Calculated properties

When Ba2Mg12Ga7 [P-3] is calculated with r²SCAN, the single-crystal elastic constant C15 is -4.9 GPa.
We ran r²SCAN on Co8 Nb1 Zr3 [R3m] and found that its nearest-neighbour Co–Co distance is 2.43 Å, its shortest Nb–Co distance is 2.79 Å and its shortest Zr–Co distance is 2.79 Å.
When CoMn2O6 [C2/m] is calculated with r2SCAN+SOC, the Co orbital moment for magnetization along [1 0 −0.02] is 0.024 μ_B, the Mn orbital moment for magnetization along [1 0 −0.02] is -0.015 μ_B, the Co orbital moment for magnetization along [0.16 0 1] is 0.057 μ_B and the Mn orbital moment for magnetization along [0.16 0 1] is -0.015 μ_B.
When Ca3 Ga7 Pd4 [C2/m] is calculated with r²SCAN, the optical dielectric constant (real part, 633 nm) is -12 and the Im(ε) at 633 nm is 21.
We ran HSE06 on Li3PdNp2S6 [C2/m] and found that its calculated electronic band gap is 1.4 eV.
We ran r2SCAN+rVV10 on BaCuCmSe3 [Cmcm] and found that its m_e*[100] is 0.39 mₑ, its electron effective mass along the b axis is 0.81 mₑ and its effective electron mass in the c direction is 0.92 mₑ.
When Ge1 Sr2 [Fm-3m] is calculated with r²SCAN, the electron effective mass for density of states calculations is 1.4 mₑ, the conduction band effective density of states N_c at room temperature is 4e+19 cm^-3, the E_CB2 − E_CB1 is 1.34 eV, the valence-band hole effective mass is 1.6 mₑ, the valence band DOS mass is 5.5 mₑ and the valence-band effective DOS at room temperature is 3.2e+20 cm^-3.
We ran r2SCAN+rVV10 on Hg1 S4 Si1 Tl2 [I-42m] and found that its mean Bader basin volume V_Bader of Tl is 26.5 Å3, its mean Bader basin volume V_Bader of Hg is 23.1 Å3, its mean Bader basin volume V_Bader of Si is 5.9 Å3 and its mean Bader basin volume V_Bader of S is 27.9 Å3.
When B4 Hf1 Ir3 [P6_3/m] is calculated with r²SCAN, the unscreened free-carrier plasma energy ħω_p is 3.01 eV, the minimum unscreened ħω_p over polarizations is 2.37 eV, the solar energy absorption of an opaque layer is 52 %, the visible light transmittance of a 10 nm film is 22 %, the hyperbolic bandwidth is 0.00 eV and the interband ε_2 averaged over 800–2500 nm is 20.
When Ga1 Ge1 Sr1 [Imm2] is calculated with r²SCAN, the ρ × λ (worst axis) is 40.3 ×10⁻¹⁶ Ω m².
When Cl1 Ho1 O3 Se1 [Pnma] is calculated with r²SCAN, the shear modulus μ is 23.1 GPa, the Young's modulus of elasticity is 59.3 GPa, the Poisson's ratio is 0.28, the volumetric mass density is 4.95 g/cm^3, the bulk modulus is 35.3 GPa and the universal anisotropic index is 5.4.
We ran r2SCAN+rVV10 shifted to the HSE06 gap on CH4NaO7P2Sm [P2_1/c] and found that its n (λ = 589 nm, E at 41° to a) is 1.67, its b-axis refractive index at 589 nm is 1.69 and its principal index of refraction at λ = 589 nm with vibration direction 42° from c is 1.70.